[DFT-LDA] ZrTiN₂ in Pmmn, no. 59: energy of formation = -2.12 eV/atom